| Crystal | Space group | Theory | Result |
|---|---|---|---|
| NiHf<sub>8</sub>Te<sub>6</sub> | Pmmn | r²SCAN | elastic constant (C11) 118 GPa; elastic constant (C12) 44.8 GPa; elastic constant (C13) 30.5 GPa; elastic constant (C22) 138 GPa; elastic constant (C23) 31.6 GPa; elastic constant (C33) 122 GPa |
| ZrNbRu<sub>2</sub>Si<sub>2</sub> | Pm | r²SCAN | volume 15.3 Å³/atom |